perovskite SrHfO3 with 1 Ca for Hf and 1 O vacancy in 8 formula units, lowest arrangement found, stress-free, space group P1, pseudocubic axes a ≤ b ≤ c by PBEsol on r2SCAN+rVV10 geometries (remark: not checked against measurements) => avg. Sr Born effective charge (BEC, aa component) 2.61 e, site-averaged b-axis Born effective charge of strontium 2.44 e, mean Born effective charge Z*cc of Sr 2.43 e, avg. Hf Born effective charge (BEC, aa component) 5.26 e, site-averaged b-axis Born effective charge of hafnium 5.49 e, mean Born effective charge Z*cc of Hf 5.48 e
clean (0001) surface of ruthenium, C6H6 adsorbed, 1.01 nm² surface unit cell by transition-state theory on r2SCAN+rVV10 => Arrhenius parameter Ea of molecular desorption at 250 °C 2.77 eV, log10 of the prefactor of molecular desorption in s⁻¹ at 250 °C 16.9, log10 of the molecular desorption rate constant in s⁻¹ at 150 °C -16.2, log10 of the molecular desorption rate constant in s⁻¹ at 250 °C -9.8, log10 of the molecular desorption rate constant in s⁻¹ at 350 °C -5.6, log10 of the molecular desorption rate constant in s⁻¹ at 450 °C -2.5
flake-C10 adsorbed on Mo(110), flake-C10: two fused rings of six bare carbon atoms by rev-vdW-DF2 => Bader net charge Q_ads -4.06 e, ΔWF on adsorption, 1.75 nm² per adsorbate 0.03 eV, upper end of the adsorbate's harmonic vibrational spectrum 1168 cm-1
monoclinic ZrO2 (P21/c), interstitial Cl by DD-RSH-CAM (remark: a lower state may be missing; a charge may not be stable; this method missed its lab check) => E(1+/0) - E_VBM 2.52 eV, E_CBM - E(1+/0) 3.77 eV, E(0/1-) - E_VBM 2.73 eV, E_CBM - E(0/1-) 3.56 eV
the gas-phase abstraction HfI4 + SiH3 → HfI3 + SiH3I by r2SCAN-D4//ωB97X-D3(BJ) (remark: the same calculation in ωB97M-V missed its lab check on transition metals' reaction enthalpies; strong spin-orbit coupling is left out) => enthalpy of reaction at 298 K 47.6 kJ/mol
Si₀.₅Ge₀.₅(100) slab with one Si-bound OH and one Ge-bound H per dimer, alternating between the two sides of the row, O atom (in Cl2HMoO2; bonded to Mo, and to Si and Ge of the surface) of reacted MoO2Cl2 (split into Cl2MoO (on Ge and H) and O (on Ge and Si)), adsorbate coverage of 0.82 per nm² by r2SCAN+rVV10 (remark: one random arrangement of the alloy; other products may be lower) => oxygen–molybdenum bond length 2.20 angstrom, O(adsorbate)-Si(surface) bond distance 1.68 angstrom, O(adsorbate)-Ge(surface) bond distance 1.93 angstrom, vertical offset Δz from the highest non-H atom of the pre-adsorption surface -1.3 angstrom
the gas-phase dissociative electron attachment e⁻ + HSCH2CH2SH → HSCHCH2SH + H⁻, parent molecule: 1,2-ethanedithiol by CCSD(T)//ωB97X-D3(BJ) (remark: not checked against measurements) => 0 K thermochemical limit for the reaction 3.23 eV
the gas-phase dissociative ionization e⁻ + hfac → CF3C(O)CHCO + CF3⁺ + 2 e⁻, parent molecule: the neutral radical of the hexafluoroacetylacetonato ligand by PBE0-D3(BJ)//ωB97X-D3(BJ) (remark: not checked against measurements) => 0 K thermochemical limit for the reaction 10.00 eV
gas-phase abstraction Ru(EtCp)(dmpd) + H → Ru(cyclo[C(CHCH3)CHCHCHCH])(dmpd) + H2, dmpd: 2,4-dimethylpentadienyl by r2SCAN-D4//ωB97X-D3(BJ) (remark: the same calculation in ωB97M-V missed its lab check on transition metals' reaction enthalpies) => enthalpy of reaction at 298 K -77.9 kJ/mol
SrOs2P2 (I4/mmm), r2SCAN structure by HSE06 + Boltzmann transport with a constant relaxation time (remark: the same calculation in r2SCAN missed its lab check on Hall coefficients for a constant mean free path) => 295 K ordinary Hall coeff. (low field, B along a, − for electrons, + for holes) 4.28 ×10⁻¹⁰ m³/C, ordinary weak-field Hall coefficient at 295 K with the field along the c axis (negative for electron-like carriers) -10.0 ×10⁻¹⁰ m³/C, 295 K ordinary Hall coeff. (low field, avg. over directions, − for electrons, + for holes) -0.485 ×10⁻¹⁰ m³/C
W (Im-3m), Si on W's site by RPBE (remark: the same calculation in PBEsol missed its lab check) => Ω_rel -3.2 Å³, strain derivative of the formation energy under tensile biaxial strain in the (110) plane 68 meV/%, formation energy change per unit tensile strain under [100] uniaxial stress 26 meV/%
oxygen vacancy in amorphous InGaZnO₄ (cooling rate 270 K/ps), structure 6, 168 atoms per cell by r²SCAN (remark: a learned potential made the glass; not checked against measurements) => mean relative energy of all O-site configurations, each locally relaxed only, vs. the lowest-energy structure found, charge +2 1.55 eV, site-to-site standard deviation of the energy across all O sites, charge state +2, local relaxation only 0.71 eV